Computed values

monoclinic Ni3O16Te3Ti2 (space group Cm); r2SCAN+U; Ni 3d orbital occupancy per atom: 8.2; occupied Ni 3d band center relative to the valence band maximum: -2.92 eV; Ti 3d orbital occupancy per atom: 1.9; occupied Ti 3d band center relative to the valence band maximum: -3.51 eV; Te 5s orbital occupancy per atom: 0.7; occupied Te 5s band center relative to the valence band maximum: -10.70 eV
tetragonal lanthanum cobalt boride La2Co14B (space group P42/mnm); DFT-r2SCAN; B 2p orbital occupancy per atom: 2.8; centroid of the occupied B 2p PDOS (EF = 0): -4.11 eV
hexagonal praseodymium nickel phosphide PrNiP (space group P63/mmc); DFT-r2SCAN; Pr 5d orbital occupancy per atom: 2.2; centroid of the occupied Pr 5d PDOS (EF = 0): -2.73 eV; Ni 3d orbital occupancy per atom: 8.9; centroid of the occupied Ni 3d PDOS (EF = 0): -1.88 eV; P 3p orbital occupancy per atom: 3.9; centroid of the occupied P 3p PDOS (EF = 0): -3.60 eV
tetragonal intermetallic La2ScCu (space group P4mm); DFT-r2SCAN; Cu 3d orbital occupancy per atom: 9.7; centroid of the occupied Cu 3d PDOS (EF = 0): -3.16 eV
monoclinic C35H27N3O2 (space group C2); r2SCAN+rVV10; N 2p orbital occupancy per atom: 3.6; occupied N 2p band center relative to the valence band maximum: -2.88 eV
PtCu2Sn8 (space group C2/m); DFT-r2SCAN; Sn 5p orbital occupancy per atom: 2.6; centroid of the occupied Sn 5p PDOS (EF = 0): -3.17 eV
tetragonal Eu2F2Te (space group I4/mmm); DFT-r2SCAN; Eu 5d orbital occupancy per atom: 1.0; occupied Eu 5d band center relative to the valence band maximum: -5.66 eV; Eu 4f orbital occupancy per atom: 7.0; occupied Eu 4f band center relative to the valence band maximum: -0.14 eV; Te 5s orbital occupancy per atom: 1.6; occupied Te 5s band center relative to the valence band maximum: -11.64 eV
tetragonal intermetallic La5Sn3 (space group I4/mcm); DFT-r2SCAN; Sn 5p orbital occupancy per atom: 2.9; centroid of the occupied Sn 5p PDOS (EF = 0): -1.72 eV
triclinic C16H22Cl2N2O6PdS2 (space group P-1); r2SCAN+rVV10; C 2p orbital occupancy per atom: 2.8; occupied C 2p band center relative to the valence band maximum: -5.09 eV; O 2p orbital occupancy per atom: 4.7; occupied O 2p band center relative to the valence band maximum: -3.35 eV; S 3p orbital occupancy per atom: 2.7; occupied S 3p band center relative to the valence band maximum: -4.14 eV
monoclinic B2F10HYb (space group P21/m); DFT-r2SCAN; Yb 5d orbital occupancy per atom: 0.9; occupied Yb 5d band center relative to the valence band maximum: -3.79 eV; Yb 4f orbital occupancy per atom: 13; occupied Yb 4f band center relative to the valence band maximum: -1.12 eV; B 2p orbital occupancy per atom: 0.8; occupied B 2p band center relative to the valence band maximum: -5.46 eV
rhombohedral gadolinium copper oxide GdCuO2 (space group R-3m); DFT-r2SCAN; O 2p orbital occupancy per atom: 5.0; occupied O 2p band center relative to the valence band maximum: -3.50 eV
RbKAl2Sn2 (space group P4mm); DFT-r2SCAN; Rb 4p orbital occupancy per atom: 6.0; centroid of the occupied Rb 4p PDOS (EF = 0): -12.54 eV; K 3p orbital occupancy per atom: 6.0; centroid of the occupied K 3p PDOS (EF = 0): -15.40 eV; Al 3p orbital occupancy per atom: 1.9; centroid of the occupied Al 3p PDOS (EF = 0): -3.69 eV
PbTh(PO4)2 (space group P-1); DFT-r2SCAN; Pb 6s orbital occupancy per atom: 1.9; occupied Pb 6s band center relative to the valence band maximum: -4.42 eV; Pb 6p orbital occupancy per atom: 0.8; occupied Pb 6p band center relative to the valence band maximum: -3.76 eV; Th 6d orbital occupancy per atom: 1.3; occupied Th 6d band center relative to the valence band maximum: -4.18 eV
trigonal cadmium platinum uranium oxide CdPtUO6 (space group P-31c); DFT-r2SCAN; U 5f orbital occupancy per atom: 2.5; occupied U 5f band center relative to the valence band maximum: -2.49 eV; O 2p orbital occupancy per atom: 4.7; occupied O 2p band center relative to the valence band maximum: -3.29 eV
orthorhombic intermetallic MnIr4Ga3 (space group Pmmm); DFT-r2SCAN; Ga 4p orbital occupancy per atom: 2.2; centroid of the occupied Ga 4p PDOS (EF = 0): -5.24 eV
Pb3Pa2Se8 (space group C2/m); r2SCAN+rVV10; Se 4p orbital occupancy per atom: 4.4; occupied Se 4p band center relative to the valence band maximum: -2.06 eV